| Crystal | Symmetry | System | Method | Remark | Density of states within about 0.2 eV of the Fermi level [states/eV per atom] |
|---|---|---|---|---|---|
| Sr3Al2SnGe | Imm2 | (1 0 0)-oriented surface, 10.8-Å-thick slab | r²SCAN | - | 0.642 |
| BaIr2PdGa4 | R-3m | (11-20)-oriented surface, 4.3-Å-thick slab | GGA-PBEsol | - | 0.653 |
| Y3NiAl3Ge2 | P-62m | - | HSE12s | - | 0.410 |
| TiMo3 | Fm-3m | (110) surface, 6.6 Å film | HSE | - | 0.872 |
| Pd4Au2Cu5 | C2/m | (1 0 0)-oriented surface, 6.4-Å-thick slab | OFR2 | doubtful | 0.495 |
| Au8InSn2 | C2/m | (001) surface, 19.3 Å film | GGA-PBEsol | doubtful: the cells may differ in a second way, such as a distortion that only some of them made, so their differences needn't come from the stated change | 0.378 |
| MgSc2Pd3 | P-3m1 | (10-10)-oriented surface, 7.9-Å-thick slab | GGA-PBEsol | - | 0.710 |
| NbRu3 | I4/mmm | (1 0 0)-oriented surface, 3.8-Å-thick slab | HSE03 | - | 1.290 |
| Sc2RuZn2 | I4/mmm | (101) surface, 12.6 Å film | r²SCAN | doubtful | 0.404 |
| CaPtZn3 | Cmcm | (110) surface, 15.4 Å film | SOGGA | - | 0.384 |
| SrCuGe | I4_1md | (1 1 0)-oriented surface, 12.1-Å-thick slab | SG4 | - | 0.629 |
| Ta2AuAl | I4/mmm | (1 0 0)-oriented surface, 3.9-Å-thick slab | r2SCAN+SOC | - | 0.997 |